crystal & space group & theory & result \\
\hline
BaAuGa$_{3}$ & I4mm & r²SCAN & mean Bader charge (Ba) 1.26 e; mean Bader charge (Au) -1.12 e; mean Bader charge (Ga) -0.05 e \\
C$_{26}$H$_{32}$N$_{4}$NiO$_{4}$P$_{2}$S$_{4}$ & P$\bar{1}$ & r2SCAN+rVV10 & electron density of states mass 12 m_e; effective density of conduction states at 300 K 1e+21 per cm³; distance to the next conduction band of its spin 0.29 eV; distance to the conduction bottom of the other spin 0.68 eV; hole density of states mass 9.4 m_e; effective density of valence states at 300 K 7.2e+20 per cm³ \\
Na$_{3}$OsN$_{3}$ & Cmcm & r²SCAN & hole mass (along c) 3.8 m_e; hole mass (along a) 7.8 m_e; hole mass (along b) 17 m_e \\
Rb$_{2}$O$_{2}$H$_{2}$SeCl$_{4}$ & Cmc2$_{1}$ & r2SCAN with spin–orbit coupling & valence spin splitting 0.00 meV; conduction spin splitting 0.00 meV \\
ScPdGe & P-6m2 & r²SCAN & permittivity at 633 nm (ε1) 0.38; permittivity at 633 nm (ε2) 25 \\
RbLiCe$_{2}$S$_{4}$ & Cmcm & r2SCAN+rVV10 & electron mass (along a) 0.62 m_e; electron mass (along b) 0.99 m_e; electron mass (along c) 2.9 m_e \\
NpSe$_{2}$Br$_{2}$ & C2/m & r2SCAN+rVV10 & hole mass (at 3° from [101]) 3.5 m_e; hole mass (along b) 9.7 m_e; hole mass (at 4° from [10−1]) 10 m_e \\
BaLa2O4 & Pnma & r²SCAN & shear modulus 42.2 GPa; Young's modulus 109 GPa; Poisson ratio 0.29; density 6.34 g/cm³; hydrostatic bulk modulus 82.2 GPa; universal anisotropy index 0.32 \\
Ba2AgAu6Ga & R-3m & r²SCAN & absorption of a small sphere in water (400 to 700 nm) 27 μm²/μm³; absorption of a small sphere in water (700 to 1350 nm) 6.2 μm²/μm³ \\
Ti4Ni15Pd & P4/mmm & r²SCAN & mean Bader charge (Ti) 1.45 e; mean Bader charge (Ni) -0.36 e; mean Bader charge (Pd) -0.39 e \\
Rb$_{2}$Cu$_{2}$NiF$_{6}$ & C2/m & r2SCAN+U shifted to the HSE06 gap & refractive index at 589 nm (along b) 1.57; refractive index at 589 nm (at 13° from a) 1.63; refractive index at 589 nm (at 13° from c) 1.72 \\
Th$_{6}$Sb$_{3}$AsP$_{2}$ & C2/m & r2SCAN+rVV10 & states at the Fermi level per eV per atom of its element (Th 6d) 0.45; states at the Fermi level per eV per atom of its element (Th 5f) 0.22; states at the Fermi level per eV per atom of its element (Sb 5s) 0.002; states at the Fermi level per eV per atom of its element (Sb 5p) 0.078; states at the Fermi level per eV per atom of its element (As 4s) 0.003; states at the Fermi level per eV per atom of its element (As 4p) 0.047 \\
3R-Gd$_{2}$Co$_{7}$ & - & r²SCAN & interband ε2 (0.5 eV) 79; interband ε2 (0.75 eV) 57; interband ε2 (1 eV) 45; interband ε2 (1.25 eV) 34; interband ε2 (1.5 eV) 30; interband ε2 (2 eV) 24 \\
SrPtCu2 & Pmmn & r²SCAN & field gradient Vzz (Sr) -5.28 ×10²¹ V/m²; field gradient's asymmetry (Sr) 0.79; quadrupole coupling size (Sr) 38.9 MHz; highest NQR line (Sr) 6.15 MHz; field gradient Vzz (Cu) 6.18 ×10²¹ V/m²; field gradient's asymmetry (Cu) 0.06 \\
Sr2UMoO6 & P21/c & r2SCAN+U & electrons per atom (filled shells, O 2p) 4.9; band centre from the valence band top (filled shells, O 2p) -3.58 eV \\
BaMgBe2(BO3)2F2 & P-3c1 & r²SCAN & quadrupole coupling size (O) 3.81 MHz; highest NQR line (O) 1.04 MHz; field gradient Vzz (F) 4.72 ×10²¹ V/m²; field gradient's asymmetry (F) 0.00 \\